DFT-r2SCAN run on hexagonal NbSi2 (#180), freestanding NW (wire axis ∥ [0001], D = 0.48 nm), 8 atoms per unit cell, composition Nb3Si5 (remark: partly reconstructed from the ideal cut) finished: mean bond-length relaxation (d_relaxed − d_ideal)/d_ideal from the ideal cut = -0.6 %, largest center-to-center distance between atoms across the nanowire = 3.7 Å
DFT-r2SCAN run on cubic TaC (#225), freestanding NW (wire axis ∥ [111], D = 0.61 nm), 20 atoms per unit cell, composition Ta10C10 (remark: magnetic here, unlike the bulk, perhaps spuriously) finished: mean bond-length relaxation (d_relaxed − d_ideal)/d_ideal from the ideal cut = -5.3 %, largest center-to-center distance between atoms across the nanowire = 5.1 Å
DFT-r2SCAN run on orthorhombic HfSi2 (#63), freestanding NW (wire axis ∥ [100], D = 0.82 nm), 12 atoms per unit cell, composition Hf4Si8 (remark: partly reconstructed from the ideal cut) finished: mean bond-length relaxation (d_relaxed − d_ideal)/d_ideal from the ideal cut = 1.0 %, largest center-to-center distance between atoms across the nanowire = 7.8 Å